Simulation summary

Q: What does DFT (r2SCAN) give for a (112̄0) slab of zinc beryllium sulfide ZnBeS₂ (R3m)?
A: The ionization potential is 6.3 eV.

Task: estimate the r2SCAN+rVV10 result for SbAsSe3 (Pnma).
Answer: shear modulus 12 GPa and Young's modulus 31 GPa

Q: What does DFT (r2SCAN) give for V₇Os intermetallic (I4/mmm)?
A: The shear modulus is 57 GPa and the Young's modulus is 157 GPa.

Q: What does DFT (r2SCAN) give for the (001) surface of MoRh2 (Cmcm)?
A: The surface energy is 2.5 J/m².